Computed values

PBE0 gives Cu₂CdIn₂Se₅ (Cm) (-1.6% biaxial strain in the (001) plane) a calculated E_gap of 1.23 eV.
r²SCAN predicts that KO₂I (C2/c) (remark: doubtful) has a harmonic mean of the directional hole effective masses of 5.634 m0.
MACE-MPA-0 (machine-learned potential) predicts that Eu₂AgAuAs₂ (P6̄m2) (+2% uniaxial strain along [1-100]) has a cell volume per atom of 24.4 Å³/atom.
SevenNet-l3i5 (machine-learned potential) gives Ru4Co5 (I4/mmm) (remark: doubtful: it relaxed to a cell whose proportions differ from the given one's by over 8%) an incompressibility of 232 GPa.
HSE06 gives BaSrHfS₄ (Cmmm) (-0.5% biaxial strain in the (001) plane) a lattice constant a of 6.931 Å, a unit-cell parameter b of 15.33 Å, a unit cell dimension c of 6.996 Å, a crystal density of 4.751 g/cm3, an average nearest-neighbor distance ⟨dNN⟩ of 2.625 Å and a distance from sulfur to the closest atom in its first coordination shell of 2.459 Å.
LDA predicts that Na4Al4As3P (P1) (remark: doubtful: it includes the strain energy of another functional's geometry) has a formation energy per atom of -0.44 eV atom⁻¹.
PBEsol predicts that Au₄In (Imma) has a cell volume per atom of 18.0 Å³/atom.
PBEsol predicts that Mn₂B₃ (Cmcm) (spins alternating (001) planes) has a cell volume per atom of 7.6 Å³/atom.
LDA predicts that ordered ZnS₀.₂₅Se₀.₅Te₀.₂₅ (P4̄m2) has a calculated Eg^dir of 0.956 eV.
PBEsol predicts that Ta₅Mn₃ (P4/mmm) has a cell volume per atom of 14.9 Å³/atom.
PBEsol gives HgGa₂O₂Se₂ (P1) a polycrystalline shear modulus in the Voigt-Reuss-Hill approximation of 20.97 GPa, a Young's modulus (Voigt–Reuss–Hill average) of 55.09 GPa, a ν_VRH of 0.313, a longitudinal wave speed cL in a polycrystal of 3.476 km s⁻¹ and an aggregate shear-wave velocity VS of 1.812 km s⁻¹.
N12 gives FeCoRuGe (P3m1) (P3m1 order with 67% unlike pairs) (remark: doubtful: it includes the strain energy of another functional's geometry) an energy relative to the P3m1 ordering with 33% unlike pairs of -4.272 meV per atom.
HSE06 predicts that CrRh₁₂Zn₃ (P4/mmm) (on the lattice of CrPt12Zn3) has a DOS near EF (about ±0.4 eV) of 0.716 states/eV per atom, a spin polarization ratio near the Fermi energy of 11.23 % and a highest spin moment of any atom of 3.267 Bohr magnetons.
PBEsol predicts that In2F3 (C2/m) has a frequency of the lowest Γ-point optical mode (negative values denote imaginary frequencies) of 47.47 cm⁻¹.
r2SCAN+rVV10+SOC gives C14H16Sb2S6 (P-1) (at 4 GPa) a cell volume per atom of 10.3 Å³/atom.
CHGNet 0.3.0 (machine-learned potential) predicts that Rh₃IrAl₄ (P4/mmm) (-2% biaxial strain in the (110) plane) has a strain energy Es of 8.659 meV per atom and an average in-plane stress (σxx + σyy)/2 (tensile > 0) of -5.275 GPa.
WC gives NiWSe₄ (P2/c) a DOS near EF (about ±0.4 eV) of 0.660 states/eV per atom.
SevenNet-l3i5 (machine-learned potential) gives AgRu (P4/mmm) a formation energy per atom of 0.67 eV atom⁻¹.
PBEsol predicts that Fe₃Pd₂Ni (Imma) has a cell volume per atom of 12.4 Å³/atom.
AK13 gives ordered CuLuSe₁.₇₅S₀.₂₅ (Imm2) a calculated Eg^dir of 2.116 eV.
mBEEF predicts that KNbN2 (Fd-3m) (on the lattice of KVN2) has a calculated E_gap of 2.68 eV.
PBEsol+DMFT predicts that CaCrH₆ (R3̄) has a maximum PM-phase persistent d-shell moment of 3.084 Bohr magnetons and a maximum equal-time d-shell moment of 3.311 Bohr magnetons.
PBEsol predicts that Ti₃Sn (Pm3̄m) (+0.8% biaxial strain in the (001) plane) has a cell volume per atom of 17.4 Å³/atom.
MACE-MPA-0 (machine-learned potential) gives Mn₅Ni₆Al (Immm) a frequency of the lowest Γ-point optical mode (negative values denote imaginary frequencies) of 73.57 cm⁻¹.